When Ti4Ni2As3 [Amm2] is calculated with r²SCAN, the mean atoms-in-molecules (AIM) basin volume for Ti is 10.9 Å^3, the mean atoms-in-molecules (AIM) basin volume for Ni is 13.1 Å^3 and the mean atoms-in-molecules (AIM) basin volume for As is 19.8 Å^3.

When BaGaAl3 [I4mm] is calculated with r²SCAN, the mean atoms-in-molecules (AIM) basin volume for Ba is 26.3 Å^3, the mean atoms-in-molecules (AIM) basin volume for Ga is 29.4 Å^3 and the mean atoms-in-molecules (AIM) basin volume for Al is 19.7 Å^3.

When Li2BaSiSe4 [I-42m] is calculated with r2SCAN+rVV10, the mean atoms-in-molecules (AIM) basin volume for Li is 4.2 Å^3, the mean atoms-in-molecules (AIM) basin volume for Ba is 27.0 Å^3, the mean atoms-in-molecules (AIM) basin volume for Si is 8.0 Å^3 and the mean atoms-in-molecules (AIM) basin volume for Se is 38.9 Å^3.

When the barium manganese iridium phosphide BaMnIrP<sub>2</sub> [I-4m2, No. 119] is calculated with r²SCAN, the mean atoms-in-molecules (AIM) basin volume for Ba is 25.7 Å^3, the mean atoms-in-molecules (AIM) basin volume for Mn is 11.2 Å^3, the mean atoms-in-molecules (AIM) basin volume for Ir is 20.6 Å^3 and the mean atoms-in-molecules (AIM) basin volume for P is 21.1 Å^3.

When the cobalt tantalum oxide CoTa<sub>2</sub>O<sub>6</sub> [P321, No. 150] is calculated with r2SCAN+U, the mean atoms-in-molecules (AIM) basin volume for Co is 8.8 Å^3, the mean atoms-in-molecules (AIM) basin volume for Ta is 9.1 Å^3 and the mean atoms-in-molecules (AIM) basin volume for O is 12.2 Å^3.

We ran r²SCAN on YbTaRu2 [P4/mmm] and found that its mean atoms-in-molecules (AIM) basin volume for Yb is 14.3 Å^3, its mean atoms-in-molecules (AIM) basin volume for Ta is 13.3 Å^3 and its mean atoms-in-molecules (AIM) basin volume for Ru is 20.6 Å^3.

When the cesium tin antimonide Cs<sub>2</sub>SnSb [Pmc2<sub>1</sub>, No. 26] is calculated with r2SCAN+rVV10, the mean atoms-in-molecules (AIM) basin volume for Cs is 39.9 Å^3, the mean atoms-in-molecules (AIM) basin volume for Sn is 40.4 Å^3 and the mean atoms-in-molecules (AIM) basin volume for Sb is 49.4 Å^3.

We ran r²SCAN on the La-Zn-Sn compound LaZn<sub>2</sub>Sn<sub>2</sub> [I4/mmm, No. 139] and found that its mean atoms-in-molecules (AIM) basin volume for La is 24.9 Å^3, its mean atoms-in-molecules (AIM) basin volume for Zn is 18.6 Å^3 and its mean atoms-in-molecules (AIM) basin volume for Sn is 27.7 Å^3.

When the Sr-Pt-Ag compound Sr<sub>8</sub>PtAg<sub>2</sub> [C2/m, No. 12] is calculated with r²SCAN, the mean atoms-in-molecules (AIM) basin volume for Sr is 35.1 Å^3, the mean atoms-in-molecules (AIM) basin volume for Pt is 65.0 Å^3 and the mean atoms-in-molecules (AIM) basin volume for Ag is 66.1 Å^3.

We ran r2SCAN+U on the potassium manganese oxide K<sub>4</sub>Mn<sub>2</sub>O<sub>7</sub> [C2/m, No. 12] and found that its mean atoms-in-molecules (AIM) basin volume for K is 19.5 Å^3, its mean atoms-in-molecules (AIM) basin volume for Mn is 7.9 Å^3 and its mean atoms-in-molecules (AIM) basin volume for O is 17.9 Å^3.

When NaAg2AsO4 [I-42m] is calculated with r²SCAN, the mean atoms-in-molecules (AIM) basin volume for Na is 8.8 Å^3, the mean atoms-in-molecules (AIM) basin volume for Ag is 21.8 Å^3, the mean atoms-in-molecules (AIM) basin volume for As is 7.9 Å^3 and the mean atoms-in-molecules (AIM) basin volume for O is 15.0 Å^3.

When the Ti-V-W compound TiV<sub>6</sub>W<sub>5</sub> [Immm, No. 71] is calculated with r²SCAN, the mean atoms-in-molecules (AIM) basin volume for Ti is 10.4 Å^3, the mean atoms-in-molecules (AIM) basin volume for V is 10.8 Å^3 and the mean atoms-in-molecules (AIM) basin volume for W is 19.8 Å^3.

We ran r2SCAN+rVV10 on the sodium barium tantalum sulfide NaBaTaS<sub>4</sub> [P2<sub>1</sub>/c, No. 14] and found that its mean atoms-in-molecules (AIM) basin volume for Na is 10.1 Å^3, its mean atoms-in-molecules (AIM) basin volume for Ba is 26.3 Å^3, its mean atoms-in-molecules (AIM) basin volume for Ta is 14.3 Å^3 and its mean atoms-in-molecules (AIM) basin volume for S is 33.4 Å^3.

When NaTl2YBr6 [P21/c] is calculated with r2SCAN+rVV10, the mean atoms-in-molecules (AIM) basin volume for Na is 9.4 Å^3, the mean atoms-in-molecules (AIM) basin volume for Tl is 31.7 Å^3, the mean atoms-in-molecules (AIM) basin volume for Y is 14.6 Å^3 and the mean atoms-in-molecules (AIM) basin volume for Br is 39.0 Å^3.

When the thallium praseodymium hafnium sulfide Tl<sub>3</sub>Pr<sub>3</sub>HfS<sub>8</sub> [R-3m, No. 166] is calculated with r2SCAN+rVV10, the mean atoms-in-molecules (AIM) basin volume for Tl is 31.0 Å^3, the mean atoms-in-molecules (AIM) basin volume for Pr is 19.9 Å^3, the mean atoms-in-molecules (AIM) basin volume for Hf is 12.7 Å^3 and the mean atoms-in-molecules (AIM) basin volume for S is 31.2 Å^3.

When the Tm-Ni-In compound TmNiIn [P-62m, No. 189] is calculated with r²SCAN, the mean atoms-in-molecules (AIM) basin volume for Tm is 16.0 Å^3, the mean atoms-in-molecules (AIM) basin volume for Ni is 19.2 Å^3 and the mean atoms-in-molecules (AIM) basin volume for In is 22.5 Å^3.